We ran r²SCAN on an O atom (bonded to 1 In and 2 Ga; 3.45 Å from the defect) at interstitial H (charge -1; as a hydroxyl; nearest metals Ga at 2.4 Å, Ga at 2.5 Å, Ga at 2.6 Å, Ga at 2.6 Å and In at 2.8 Å) in a-InGaO (In:Ga = 1:2) (remark: such values missed their lab check; a learned potential made the glass; metals trap two of the electrons, and in HSE06 such forms are almost never as stable as charge +1; includes a lasting rearrangement of the glass) and found that its quadrupole coupling C_Q of ¹⁷O is 4.57 MHz and its field-gradient asymmetry η is 0.54. We ran LAK on r²SCAN geometries on an O atom (bonded to 1 Ga and 2 Zn; to 1 In, 1 Ga and 2 Zn without the defect; 2.77 Å from the defect) at interstitial H (charge +1; as a hydroxyl; nearest metals Ga at 2.5 Å, Ga at 2.5 Å, In at 2.8 Å, In at 2.8 Å and Ga at 3.2 Å) in amorphous InGaZnO4 (remark: such values missed their lab check; a learned potential made the glass; includes a lasting rearrangement of the glass) and found that its quadrupole coupling C_Q of ¹⁷O is -3.49 MHz. When an O atom (bonded to 2 In and 1 Ga at 1.84 to 2.11 Å) in amorphous mixed oxide of indium, gallium and zinc in the atomic proportions 3:2:1 (quenched, defect-free, sample ID 5) is calculated with HSE06 on r²SCAN geometries (remark: such values missed their lab check; a learned potential made the glass), the quadrupole coupling C_Q of ¹⁷O is 5.40 MHz. We ran r²SCAN on an O atom (bonded to 3 Ga; 2.77 Å from the defect) at interstitial H (charge -1; as a hydroxyl; nearest metals Ga at 2.4 Å, Ga at 2.5 Å, Ga at 2.9 Å, Ga at 3.0 Å and Ga at 3.2 Å) in amorphous Ga-Zn oxide (Ga:Zn = 5:1) (remark: such values missed their lab check; a learned potential made the glass; metals trap two of the electrons; includes a lasting rearrangement of the glass) and found that its quadrupole coupling C_Q of ¹⁷O is 5.03 MHz and its field-gradient asymmetry η is 0.16. When an O atom (bonded to 1 Ga and 2 Zn; to 1 Ga and 3 Zn without the defect; 2.52 Å from the defect) at an O vacancy holding two H (charge 0; as two H on metals; the missing O was bonded to 1 Ga and 3 Zn; nearest metals Zn at 1.6 Å, Ga at 2.0 Å, Zn at 2.2 Å, Zn at 2.3 Å and Ga at 3.3 Å) in a-GaZnO (Ga:Zn = 1:5) is calculated with r²SCAN (remark: such values missed their lab check; a learned potential made the glass), the quadrupole coupling C_Q of ¹⁷O is 4.96 MHz and the field-gradient asymmetry η is 0.53. When an O atom (bonded to 2 In and 1 Ga; 3.10 Å from the defect) at an O vacancy holding two H (charge +2; as one H on metal and a hydroxyl; the missing O was bonded to 2 Ga and 1 Zn; nearest metals Ga at 1.8 Å, Ga at 1.9 Å, Zn at 2.6 Å, Zn at 3.2 Å and Ga at 3.4 Å) in amorphous In-Ga-Zn oxide (In:Ga:Zn = 1:3:6) is calculated with HSE06 on r²SCAN geometries (remark: such values missed their lab check; a learned potential made the glass), the quadrupole coupling C_Q of ¹⁷O is 4.06 MHz. We ran HSE06 on r²SCAN geometries on an O atom (bonded to 2 In and 1 Ga; 2.72 Å from the defect) at interstitial H (charge +1; as a hydroxyl; nearest metals Ga at 2.4 Å, In at 2.6 Å, In at 2.7 Å, In at 3.4 Å and In at 3.6 Å) in a-InGaO (In:Ga = 3:1) (remark: such values missed their lab check; a learned potential made the glass) and found that its quadrupole coupling C_Q of ¹⁷O is 4.54 MHz. We ran r²SCAN on an O atom (bonded to 1 Ga and 2 Zn at 1.83 to 1.95 Å) in a-GaZnO (Ga:Zn = 2:1) (quenched, defect-free, sample ID 8) (remark: such values missed their lab check; a learned potential made the glass) and found that its quadrupole coupling C_Q of ¹⁷O is 5.19 MHz and its field-gradient asymmetry η is 0.53. When an O atom (bonded to 2 Ga and 2 Zn; 3.90 Å from the defect) at an O vacancy (charge +2; the missing O was bonded to 2 In and 1 Zn; nearest metals In at 2.3 Å, Zn at 2.6 Å, Zn at 2.8 Å, In at 2.9 Å and Zn at 3.2 Å) in amorphous In-Ga-Zn oxide (In:Ga:Zn = 2:1:2) is calculated with LAK on r²SCAN geometries (remark: such values missed their lab check; a learned potential made the glass), the quadrupole coupling C_Q of ¹⁷O is 1.77 MHz. We ran r²SCAN on an O atom (bonded to 1 In and 2 Ga at 1.82 to 2.10 Å) (the highest in coupling of 3 such) in amorphous mixed oxide of indium, gallium and zinc in the atomic proportions 1:2:1 (quenched, defect-free, sample ID 5) (remark: such values missed their lab check; a learned potential made the glass) and found that its quadrupole coupling C_Q of ¹⁷O is 5.55 MHz and its field-gradient asymmetry η is 0.46. When an O atom (bonded to 2 In and 1 Ga; 3.14 Å from the defect) at an O vacancy (charge 0; the missing O was bonded to 1 In and 2 Ga; nearest metals In at 1.8 Å, Ga at 1.8 Å, Ga at 3.0 Å, Ga at 3.1 Å and Ga at 3.5 Å) in amorphous In-Ga oxide (In:Ga = 1:5) is calculated with r²SCAN (remark: such values missed their lab check; a learned potential made the glass), the quadrupole coupling C_Q of ¹⁷O is -3.85 MHz and the field-gradient asymmetry η is 0.50. We ran HSE06 on r²SCAN geometries on an O atom (bonded to 4 In; 2.24 Å from the defect) at interstitial H (charge +1; as a hydroxyl; nearest metals In at 2.5 Å, In at 2.5 Å, In at 2.6 Å, In at 2.9 Å and Ga at 3.0 Å) in a-InGaO (In:Ga = 2:1) (remark: such values missed their lab check; a learned potential made the glass) and found that its quadrupole coupling C_Q of ¹⁷O is -2.76 MHz. We ran LAK on r²SCAN geometries on an O atom (bonded to 2 In and 2 Ga; 3.80 Å from the defect) at interstitial H (charge +1; as a hydroxyl; nearest metals Ga at 2.5 Å, In at 2.7 Å, In at 2.7 Å, Ga at 2.8 Å and In at 3.1 Å) in a-InGaO (In:Ga = 1:1) (remark: such values missed their lab check; a learned potential made the glass) and found that its quadrupole coupling C_Q of ¹⁷O is -2.74 MHz. We ran LAK on r²SCAN geometries on an O atom (bonded to 2 Ga and 1 Zn; 3.53 Å from the defect) at interstitial H (charge +1; as a hydroxyl; nearest metals Ga at 2.4 Å, Zn at 2.6 Å, Zn at 2.6 Å, Ga at 2.6 Å and Zn at 2.7 Å) in a-GaZnO (Ga:Zn = 1:1) (remark: such values missed their lab check; a learned potential made the glass) and found that its quadrupole coupling C_Q of ¹⁷O is 4.38 MHz. We ran HSE06 on r²SCAN geometries on an O atom (bonded to 2 In and 1 Zn; 3.57 Å from the defect) at an O vacancy holding two H (charge +2; as one H on metal and a hydroxyl; the missing O was bonded to 2 In and 1 Ga; nearest metals Ga at 1.7 Å, In at 2.3 Å, In at 2.9 Å, In at 3.3 Å and Zn at 3.4 Å) in amorphous mixed oxide of indium, gallium and zinc in the atomic proportions 3:1:1 (remark: such values missed their lab check; a learned potential made the glass; includes a lasting rearrangement of the glass) and found that its quadrupole coupling C_Q of ¹⁷O is 5.86 MHz. We ran LAK on r²SCAN geometries on an O atom (bonded to 3 In; 3.31 Å from the defect) at an O vacancy (charge +2; the missing O was bonded to 2 In and 2 Zn; nearest metals In at 2.4 Å, In at 2.4 Å, Zn at 2.6 Å, Zn at 3.4 Å and Zn at 3.5 Å) in amorphous mixed oxide of indium, gallium and zinc in the atomic proportions 2:1:3 (remark: such values missed their lab check; a learned potential made the glass) and found that its quadrupole coupling C_Q of ¹⁷O is 5.60 MHz. When an O atom (bonded to 4 In at 2.13 to 2.27 Å) in amorphous In2O3 (defect-free, quenched sample 7) is calculated with r²SCAN (remark: such values missed their lab check; a learned potential made the glass), the quadrupole coupling C_Q of ¹⁷O is 1.73 MHz and the field-gradient asymmetry η is 0.07. We ran HSE06 on r²SCAN geometries on an O atom (bonded to 2 In and 1 Ga at 1.86 to 2.09 Å) in amorphous mixed oxide of indium, gallium and zinc in the atomic proportions 1:1:2 (quenched, defect-free, sample ID 8) (remark: such values missed their lab check; a learned potential made the glass) and found that its quadrupole coupling C_Q of ¹⁷O is 5.78 MHz. When an O atom (bonded to 2 Ga and 2 Zn at 1.88 to 2.03 Å) in amorphous mixed oxide of indium, gallium and zinc in the atomic proportions 1:3:2 (quenched, defect-free, sample ID 6) is calculated with HSE06 on r²SCAN geometries (remark: such values missed their lab check; a learned potential made the glass; the sign means little, as η is near 1), the quadrupole coupling C_Q of ¹⁷O is 1.97 MHz. We ran LAK on r²SCAN geometries on an O atom (bonded to 3 Ga; 3.46 Å from the defect) at interstitial H (charge -1; as H on metal; nearest metals Ga at 1.6 Å, Ga at 1.8 Å, Ga at 3.3 Å, Ga at 3.3 Å and Ga at 3.4 Å) in amorphous Ga2O3 (remark: such values missed their lab check; a learned potential made the glass; usually not the lowest form at this charge) and found that its quadrupole coupling C_Q of ¹⁷O is 5.23 MHz. We ran LAK on r²SCAN geometries on an O atom (bonded to 4 In; 3.53 Å from the defect) (the lower in coupling of 2 such) at interstitial H (charge +1; as a hydroxyl; nearest metals In at 2.6 Å, In at 2.7 Å, In at 2.8 Å, In at 2.9 Å and In at 3.0 Å) in a-InZnO (In:Zn = 2:1) (remark: such values missed their lab check; a learned potential made the glass) and found that its quadrupole coupling C_Q of ¹⁷O is 1.10 MHz. When an O atom (bonded to 3 In and 1 Zn; 2.65 Å from the defect) at an O vacancy holding one H (charge -1; as H on metal; the missing O was bonded to 3 In and 1 Zn; nearest metals In at 2.1 Å, In at 2.1 Å, Zn at 2.2 Å, In at 2.6 Å and Zn at 3.7 Å) in amorphous In-Ga-Zn oxide (In:Ga:Zn = 10:1:1) is calculated with HSE06 on r²SCAN geometries (remark: such values missed their lab check; a learned potential made the glass; it may ionize in a larger cell; metals trap two of the electrons, and in HSE06 such forms are almost never as stable as charge +1), the quadrupole coupling C_Q of ¹⁷O is 2.19 MHz. We ran r²SCAN on an O atom (bonded to 3 Ga at 1.90 to 1.92 Å) in amorphous mixed oxide of indium, gallium and zinc in the atomic proportions 1:4:1 (quenched, defect-free, sample ID 6) (remark: such values missed their lab check; a learned potential made the glass) and found that its quadrupole coupling C_Q of ¹⁷O is 6.00 MHz and its field-gradient asymmetry η is 0.46. We ran HSE06 on r²SCAN geometries on an O atom (neighbours Ga at 1.84 Å (which has 4 O), Zn at 2.00 Å (4 O), Zn at 2.05 Å (4 O), In at 2.37 Å (4 O); 2.57 Å from the defect) at an O vacancy with one H 3.0 Å away (charge -1; as H on metal; the missing O was bonded to 1 In and 2 Zn; the metals nearest to the vacant site are In at 1.5 Å, Zn at 1.7 Å, Zn at 2.6 Å, Ga at 3.1 Å and Zn at 3.1 Å) in amorphous mixed oxide of indium, gallium and zinc in the atomic proportions 1:1:4 (remark: such values missed their lab check; a learned potential made the glass; metals trap two of the electrons, and in HSE06 such forms are almost never as stable as charge +1) and found that its quadrupole coupling C_Q of ¹⁷O is -3.04 MHz and its field-gradient asymmetry η is 0.64. We ran HSE06 on r²SCAN geometries on an O atom (bonded to 3 In and 2 Zn; 2.87 Å from the defect) at an O vacancy (charge 0; the missing O was bonded to 1 In, 1 Ga and 2 Zn; nearest metals Ga at 1.4 Å, Zn at 1.6 Å, Zn at 1.7 Å, In at 2.7 Å and Zn at 3.3 Å) in amorphous mixed oxide of indium, gallium and zinc in the atomic proportions 5:1:6 (remark: such values missed their lab check; a learned potential made the glass) and found that its quadrupole coupling C_Q of ¹⁷O is 3.25 MHz. We ran r²SCAN on an O atom (bonded to 4 Zn; 3.56 Å from the defect) at an O vacancy (charge 0; the missing O was bonded to 1 In and 3 Zn; nearest metals Zn at 1.5 Å, Zn at 2.0 Å, Zn at 2.4 Å, In at 2.5 Å and Zn at 3.1 Å) in a-InZnO (In:Zn = 1:5) (remark: such values missed their lab check; a learned potential made the glass) and found that its quadrupole coupling C_Q of ¹⁷O is -1.60 MHz and its field-gradient asymmetry η is 0.80. We ran LAK on r²SCAN geometries on an O atom (bonded to 1 In and 3 Zn; 3.56 Å from the defect) at interstitial H (charge -1; as a hydroxyl; nearest metals Zn at 2.5 Å, Zn at 2.7 Å, In at 2.8 Å, Zn at 2.8 Å and In at 3.1 Å) in a-InZnO (In:Zn = 1:2) (remark: such values missed their lab check; a learned potential made the glass; it may ionize in a larger cell; metals trap two of the electrons, and in HSE06 such forms are almost never as stable as charge +1; includes a lasting rearrangement of the glass; the sign means little, as η is near 1) and found that its quadrupole coupling C_Q of ¹⁷O is -2.79 MHz. We ran HSE06 on r²SCAN geometries on an O atom (bonded to 1 In, 1 Ga and 1 Zn; 2.15 Å from the defect) at interstitial H (charge +1; as a hydroxyl; nearest metals Zn at 2.4 Å, In at 2.5 Å, Zn at 2.7 Å, In at 2.8 Å and Ga at 2.8 Å) in amorphous mixed oxide of indium, gallium and zinc in the atomic proportions 3:1:2 (remark: such values missed their lab check; a learned potential made the glass; the sign means little, as η is near 1) and found that its quadrupole coupling C_Q of ¹⁷O is 4.10 MHz. We ran r²SCAN on an O atom (bonded to 1 In and 3 Zn; 3.20 Å from the defect) at an O vacancy holding one H (charge +1; as H on metal; the missing O was bonded to 1 In and 2 Zn; nearest metals Zn at 1.8 Å, In at 2.1 Å, Zn at 2.4 Å, Zn at 3.4 Å and Zn at 3.5 Å) in amorphous In-Zn oxide (In:Zn = 1:1) (remark: such values missed their lab check; a learned potential made the glass; the structure isn't a minimum in HSE06) and found that its quadrupole coupling C_Q of ¹⁷O is 2.60 MHz and its field-gradient asymmetry η is 0.33. When an O atom (bonded to 3 In and 1 Zn; 2.97 Å from the defect) at an O vacancy (charge 0; the missing O was bonded to 2 In and 2 Zn; nearest metals Zn at 1.5 Å, In at 1.9 Å, In at 2.0 Å, Zn at 2.9 Å and Zn at 3.5 Å) in amorphous mixed oxide of indium, gallium and zinc in the atomic proportions 5:1:3 is calculated with r²SCAN (remark: such values missed their lab check; a learned potential made the glass; the structure isn't a minimum in HSE06), the quadrupole coupling C_Q of ¹⁷O is 2.73 MHz and the field-gradient asymmetry η is 0.52. When an O atom (bonded to 2 In and 1 Ga; to 2 In, 1 Ga and 1 Zn without the defect; 3.23 Å from the defect) at an O vacancy with one H 3.4 Å away (charge -1; as H on metal; the missing O was bonded to 2 In, 1 Ga and 1 Zn; the metals nearest to the vacant site are In at 1.5 Å, In at 1.8 Å, In at 2.6 Å, In at 2.8 Å and Ga at 3.4 Å) in amorphous mixed oxide of indium, gallium and zinc in the atomic proportions 2:3:1 is calculated with LAK on r²SCAN geometries (remark: such values missed their lab check; a learned potential made the glass; metals trap two of the electrons, and in HSE06 such forms are almost never as stable as charge +1), the quadrupole coupling C_Q of ¹⁷O is 3.94 MHz. When an O atom (of a hydroxyl; neighbours In at 2.14 Å (which has 5 O), In at 2.15 Å (6 O); H at 1.000 Å; 1.0 Å from the defect) at interstitial H (charge -1; as a hydroxyl; nearest metals In at 2.6 Å, In at 2.7 Å, In at 2.7 Å, In at 3.0 Å and In at 3.1 Å) in amorphous In-Zn oxide (In:Zn = 5:1) is calculated with LAK on r²SCAN geometries (remark: such values missed their lab check; a learned potential made the glass; it may ionize in a larger cell; metals trap two of the electrons, and in HSE06 such forms are almost never as stable as charge +1; includes a lasting rearrangement of the glass), the quadrupole coupling C_Q of ¹⁷O is 5.36 MHz and the field-gradient asymmetry η is 0.60.